Computed values

Si on Zr's site in a stack of orthorhombic Hf0.5Zr0.5O2 between TiN(111) electrodes, 2.1 Å from the electrode's outer plane at interface 1, at a site bonded to 6 O, 6.3×10¹³ per cm² by LAK (remark: one site in one model; the defect moves or rebonds away from this site; includes another atom's leaving its site; includes a wider rearrangement of the stack; the oxide holds a little charge at the Fermi level; only its sign was checked against measurements) → shift of the electron barrier (positive if the effective work function rises) 0.08 eV
dissociation of adsorbed SiH into adsorbed H and Si on Mo(110) by harmonic transition-state theory on optB88-vdW//rev-vdW-DF2 (remark: the same calculation in rev-vdW-DF2 missed its lab check on barriers) → log10 of the forward rate constant in s⁻¹ (200 °C) 9.8, log10 of the forward rate constant in s⁻¹ (300 °C) 10.4, log10 of the forward rate constant in s⁻¹ (400 °C) 10.8, log10 of the backward rate constant in s⁻¹ (300 °C, per site at unit coverages) 7.5
indium gallium oxide (amorphous, 2 In per 1 Ga), O atom (bonded to 1 In and 2 Ga; to 1 In and 3 Ga without the defect; 3.92 Å from the defect) at an O vacancy holding one H (charge -1; as H on metal; the missing O was bonded to 2 In and 1 Ga; nearest metals In at 1.4 Å, In at 1.9 Å, Ga at 2.2 Å, In at 3.4 Å and In at 3.4 Å) by LAK on r2SCAN geometries (remark: such values missed their lab check; a learned potential made the glass; metals trap two of the electrons, and in HSE06 such forms are almost never as stable as charge +1; the sign means little, as η is near 1) → quadrupole coupling C_Q of ¹⁷O 3.04 MHz
gallium zinc oxide (amorphous, 5 Ga per 1 Zn), O atom (bonded to 2 Ga and 1 Zn; 3.17 Å from the defect) at an O vacancy holding two H (charge +2; as one H on metal and a hydroxyl; the missing O was bonded to 2 Ga and 2 Zn; nearest metals Ga at 1.8 Å, Zn at 2.2 Å, Ga at 2.3 Å, Zn at 2.5 Å and Ga at 3.2 Å) by LAK on r2SCAN geometries (remark: such values missed their lab check; a learned potential made the glass) → quadrupole coupling C_Q of ¹⁷O 5.42 MHz
amorphous HfO₂ surface with an OH density of 6.7 nm⁻², reaction O-[C3H9Si]* + Hf(NMe2)4 → O-Hf(NMe2)3* + [C3H9Si]NMe2 (Hf(NMe2)4 = tetrakis(dimethylamido)hafnium) at a full inhibitor layer of (dimethylamino)trimethylsilane (bound by SiMe3(NMe2) + H* → SiC3H9* + C2H7N; 2.5 per nm²), less one molecule per cell,, 1.19 nm² surface unit cell by optB88-vdW//r2SCAN+rVV10 (remark: not checked against measurements; one patch of a glass that a learned potential made; other bonds change too) → reaction energy (from the separated reactants to the adsorbed products) -1.92 eV, reaction energy (from the separated reactants to the separated products) -0.66 eV
nitrogen vacancy located in the (21-30) 180° domain wall of wurtzite-structure GaN, stepped IDB* (a kink each 2½ cells), propagating through movement of those kinks, net defect charge +3, one defect in each 87 Å² of wall by r2SCAN+rVV10 (remark: not checked against measurements; one structure has almost no gap; the spin state differs between the structures; an electronic state is unsure; uncorrected for its images' field, which can attract the wall) → binding energy to the wall (positive if they attract) 0.463 eV, size of its energy difference between the two domains 0.000 eV
gaseous InI⁺, doublet, cation of: indium monoiodide by ωB97X-D3(BJ) (remark: the ion may have a lower form) → In-I distance 2.615 Å
halite-type GaN with dysprosium replacing 33.3% of the host cations, zero pressure, one Ga₃₂Dy₁₆N₄₈ SQS by DFT (PBEsol) (remark: the same calculation in HSE06 missed its lab check; 4f levels left out) → computed band gap (counting any defect levels) 1.22 eV
cubic NiAl (Pm-3m), Ru impurity, chemical potentials bounded by the elemental phases or spontaneous vacancy formation, competing compounds not considered by PBEsol on r2SCAN geometries (remark: the same calculation in r2SCAN missed its lab check) → equilibrium activation energy of diffusion by Ni vacancies, from its most stable site (Ni-rich) 4.51 eV, equilibrium activation energy of diffusion by Ni vacancies, from its most stable site (Al-rich) 3.39 eV
a free-standing (010) film of 3 cation layers cut from monoclinic (P21/c) Hf0.5Zr0.5O2, Hf and Zr in alternate planes, bare by r2SCAN+rVV10 (remark: this method missed its lab check; it may have no barrier to the lower form; only metastable) → change from the bulk in the spacing between cation layers 1 and 2 (counted from the face with the higher vacuum level) -0.5 %, change from the bulk in the spacing between cation layers 2 and 3 (counted from the face with the higher vacuum level) 1.4 %
Ta in place of Al at the 180° domain wall on (10-10) in wurtzite AlN, the zigzag inversion boundary IDB*, charge +2, one defect per 185 Å² of wall, wall moving held flat by r2SCAN on r2SCAN+rVV10 geometries (remark: not checked against measurements; uncorrected for its images' field, which can attract the wall) → barrier for the wall to step through the defect (easier direction) 5.152 eV, barrier for the wall to step through the defect (harder direction) 5.328 eV, highest overall climb for the wall to pass the defect (easier direction) 6.122 eV, highest overall climb for the wall to pass the defect (harder direction) 6.123 eV
a-In–Ga–Zn–O with cation ratio In:Ga:Zn = 1:1:4, In atom (neighbours O at 2.11, 2.16, 2.19, 2.30, 2.31 and 2.33 Å; nearest metal Zn at 3.01 Å; 4.56 Å from the defect) at an O vacancy (charge +1; the missing O was bonded to 1 Ga and 2 Zn; nearest metals Zn at 1.8 Å, Ga at 1.9 Å, Zn at 2.3 Å, Zn at 3.5 Å and Zn at 3.6 Å) by HSE06 on r2SCAN geometries (remark: a learned potential made the glass; this form is never the stable one in HSE06) → net s spin on the atom (in its PAW sphere) 0.002 electrons, net p spin on the atom (in its PAW sphere) 0.002 electrons, net d spin on the atom (in its PAW sphere) 0.001 electrons